DFT results

reaction Mo(CH2CHCH2)Cp(CO)2* + H* → Mo(CH2CHCH2)(CO)2* + CpH* on Mo(321) precovered with 10.8 H per nm², supercell area of 1.67 nm² | rev-vdW-DF2 (remark: the barrier may be too high, as the path starts above the reactants' lowest state; a lower path, on which other bonds change too, may exist; the barrier may be too low, as DFT didn't follow the whole path; DFT didn't follow the whole path) | Mo-C distance in the transition state (breaking bond) 2.40 Å | C-H distance in the transition state (forming bond) 1.52 Å | magnitude of the transition state's imaginary frequency (rigid slab) 945 cm-1 | net Bader charge on the adsorbate in the transition state -2.67 e | zero-point correction to the forward barrier 0.03 eV